Simulation summary

hexagonal SnNi3, double counting: fixed, bands: r2scan, kelvin: 600 by r2SCAN+DMFT at 600 K with a fixed double counting (remark: with mostly assumed scattering) => electronic thermal conductivity κ_e in the paramagnetic state at 600 K from DMFT 36.0 W/(m·K)
NiIrO4 [Cmmm] by r2SCAN+DMFT at 600 K (remark: with mostly assumed scattering) => electronic thermal conductivity κ_e in the paramagnetic state at 600 K from DMFT 6.6 W/(m·K)
Rh2LaNaO6 [#31], double counting: following, bands: r2scan, kelvin: 600 by r2SCAN+DMFT at 600 K (remark: with mostly assumed scattering) => electronic thermal conductivity κ_e in the paramagnetic state at 600 K from DMFT 4.1 W/(m·K)
cubic perovskite RuBaO3 [#221], double counting: following, bands: r2scan, kelvin: 600 by r2SCAN+DMFT at 600 K with no U on the anions (remark: with mostly assumed scattering) => electronic thermal conductivity κ_e in the paramagnetic state at 600 K from DMFT 22.6 W/(m·K)